Simulation summary

WC predicts that monoclinic PtNiGe2 [#11] (+1% (001) biaxial strain) has a N(E) within ~0.2 eV of EF of 0.375 states/eV per atom.
DFT (PBEsol) gives hexagonal ordered TiSi0.5Ge0.5 [#187] (-1% (11-20) biaxial strain) (remark: doubtful) a N(E) within ~0.2 eV of EF of 0.456 states/eV per atom.
DFT (PBE) predicts that tetragonal Ru2HgSi [#123] (+2.4% [110] uniaxial strain, lateral dimensions fixed) has a N(E) within ~0.2 eV of EF of 1.094 states/eV per atom and a mean magnitude of the group velocity on the Fermi surface of 3.050 10⁵ m/s.
DFT (PBEsol) predicts that rhombohedral Ti4C3 [#160] has a N(E) within ~0.2 eV of EF of 0.392 states/eV per atom.